Simulation summary

[GW (G₀W₀@r²SCAN)] HfS₁₀Ti₄ [C2/m, monoclinic]: calculated band gap = 0.98 eV
[HSE06] RuSiV [I4mm, tetragonal]: calculated band gap = 0.00 eV